With transition-state theory with Eckart tunneling on ωB97M-V//ωB97X-D3(BJ), we obtain for ZnCl2 + SiH2Cl2 → ZnHCl + SiHCl3 (gas-phase ligand exchange) (remark: not checked against measurements) a log10 of the high-pressure-limit rate constant (cm³ molecule⁻¹ s⁻¹) at 100 °C of -26.3, a log10 of the high-pressure-limit rate constant (cm³ molecule⁻¹ s⁻¹) at 200 °C of -23.7, a log10 of the high-pressure-limit rate constant (cm³ molecule⁻¹ s⁻¹) at 300 °C of -22.0 and a log10 of the high-pressure-limit rate constant (cm³ molecule⁻¹ s⁻¹) at 400 °C of -20.7.
Calculations on an N atom (in C6H16NSi; bonded to 2 C and Si, and to Si of the surface) of reacted SiH3(NiPr2) (split into C6H16NSi (on Si) and H (on Si)) on bare Si(100) in the p(2×2) buckled-dimer reconstruction (coverage 0.85 × 10¹⁴ cm⁻²) with r²SCAN ΔSCF on r²SCAN+rVV10 geometries (remark: its lab check passed, but had no case like this; other products may be lower) yield a binding energy Eb of the nitrogen 1s level with respect to the vacuum level of the surface without adsorbates (calibrated to one measured line) of 405.01 eV.
Calculations on gaseous IrCp(CO)(PH3) (name: carbonyl(cyclopentadienyl)(phosphine)iridium) with ωB97X-D3(BJ) yield a length of the shortest bond between central Ir and ligand C of 1.838 Å, a longest Ir–C distance from the central atom to a ligand of 2.298 Å, a R_Ir–P of 2.204 Å, a ∠C–Ir–Cp of 139 degrees, a C–Ir–P angle of 87 degrees and an angle subtended at Ir by the cyclopentadienyl ring centre and the P atom of 134 degrees.
With a collision-limit estimate on PBE0-D3(BJ), we obtain for the gas-phase reaction Cu(nacnac)(C2Me2) → Cu(nacnac) + butyne (C2Me2: 2-butyne, butyne: 2-butyne, nacnac: N,N'-dimethyl-2,4-pentanediiminato) (remark: not checked against measurements) a log₁₀ of the upper-bound high-pressure-limit rate coefficient in s⁻¹ at 200 °C of 5.1, a log₁₀ of the upper-bound high-pressure-limit rate coefficient in s⁻¹ at 300 °C of 7.5 and a log₁₀ of the upper-bound high-pressure-limit rate coefficient in s⁻¹ at 400 °C of 9.1.
With r²SCAN-D4//ωB97X-D3(BJ), we obtain for gaseous Fe(acac)2 (name: bis(acetylacetonato)iron) (remark: not checked against measurements) an IP_vert of 6.72 eV, an adiabatic IE of 6.36 eV and an adiabatic electron affinity of 0.29 eV.
With transition-state theory on ωB97M-V//r²SCAN+rVV10, we obtain for the reaction BuSH → SBu* + H* (by S-H scission; BuSH = butanethiol) on aminated m-HfO2(001) with 3.8 bridging NH2/nm² and 3.8 bridging OH/nm² (cell footprint 1.06 nm², gas pressure set to 10 Pa) (remark: r2SCAN+rVV10 missed its lab check on sticking probabilities; the slab has a lower form; with estimated vibrations) a log10 of the forward rate constant from the adsorbed state (s⁻¹) at 250 °C of 9.1.
Calculations on Al(100) surface with PBEsol yield a WF of 4.35 eV.
With PBEsol, we obtain for carbon atoms inserted at random interstitial positions in Ta in Im-3m (concentration of 6.0 per 100 host sites) an electronic density of states at the Fermi energy, N(EF) of 1.1 states/(eV atom).
Calculations on TiO2 (anatase) ((100) film at -1% biaxial strain, space group Imma, the ideal anatase cell's axes, single domain at 0 K and fixed strain) with r²SCAN+rVV10 with PBEsol's Born charges and ε∞ (remark: this method missed its lab check) yield a large-signal out-of-plane permittivity over ±1 MV/cm of 63.8, an out-of-plane induced polarization at 1 MV/cm of 5.56 μC/cm2 and an out-of-plane energy storage density at 1 MV/cm of 2.75 J/cm³.
With DD-PBE0 on HSE06 geometries, we obtain for a complex of a vacant gallium site and germanium substituting for gallium (Va(Ga)–Ge(Ga)) in wurtzite GaN (defect charge +1, electron spin 3/2, point symmetry ~C1) (remark: the ground state is unsure) a total net spin on gallium atoms of -0.03 electrons, a total net spin on germanium atoms of 0.00 electrons and a total net spin on nitrogen atoms of 3.03 electrons.
With HSE06 ΔSCF on r²SCAN+rVV10 geometries, we obtain for a surface Zr atom (bonded to 6 O, and to O of the adsorbate; 1.3 Å below the adsorbate-free surface's top heavy atom) beside the adsorbed product of the step O-Zr(C5H5)(NMe2)2* + H2O → O-Zr(C5H5)(NMe2)(OH)* + HNMe2 (earlier: ZrCp(NMe2)3 binds at O-H and loses NMe2 as HNMe2) on hydroxylated monoclinic ZrO2(-111) surface (4.5 bridging OH/nm²) (coverage 0.75 × 10¹⁴ cm⁻²) (remark: its lab check passed, but had no case like this; the product may have lower forms; less sure for a transition metal in a compound) a Zr 3d5/2 core-level shift with respect to the substrate line of 0.31 eV.
With rev-vdW-DF2, we obtain for the reaction CH3C(C)CH* → CH3CC* + CH* on Ni(111) (remark: not checked against measurements) an energy of reaction with all species adsorbed separately of 0.00 eV.
Calculations on thermal ALD of TiSi2 on Si-terminated C54-TiSi2(111) from Ti(N(CH3)2)4, then SiHCl3, then H2 (doses: 10 Pa for 2 s then 100 Pa for 10 s then 100 Pa for 10 s, with 5 s purges) with a mean-field microkinetic model on RPBE//rev-vdW-DF2 (worse than guessing on published processes) (remark: this model missed its lab check; growth from the precursor alone may be false; the model has no sink for the precursor's carbon, so any that stays limits growth; saturation is unsure, as dense layers rebuild the surface; no growth of TiSi2; that may be false, as this functional puts deposition too far uphill; not yet steady) yield a net GPC (Si, 300 °C) of -0.0078 atoms/nm², a net GPC (Ti, 300 °C) of 0.00 atoms/nm², a net GPC (Si, 400 °C) of 0.00 atoms/nm² and a net GPC (Ti, 400 °C) of -0.0093 atoms/nm².
With PBEsol on r²SCAN geometries, we obtain for the recoil ejection of F from the surface of clean TiN(100) surface after addition of 16.8 F/nm² (outermost F atom with 1 F-Ti bond to the surface, recoil along the outward surface normal, 0.71 nm² cell, 0 K) (remark: not checked against measurements) an energy to remove a neutral F atom to infinity without relaxation of 5.72 eV.
Calculations on Ge in place of one Co atom 1.9 Å below the ferromagnetic Co(0001) surface with r²SCAN+rVV10 on rescaled rev-vdW-DF2 geometries (remark: the same calculation in rev-vdW-DF2 missed its lab check on pure metals) yield a reaction energy for substituting Ge for Co, consuming solid Ge and forming ferromagnetic solid Co of 0.10 eV and an E_segr from a like site at 4.0 Å depth to this site (negative if exothermic) of 0.24 eV.
Calculations on a Zn atom (bonded to 5 O at 1.96 to 2.22 Å) in a-In–Ga–Zn–O with cation ratio In:Ga:Zn = 2:1:2 (quenched, defect-free, sample ID 2) with LAK on r²SCAN geometries (remark: such values missed their lab check; a learned potential made the glass) yield a zinc-67 quadrupolar coupling C_Q of 14.9 MHz.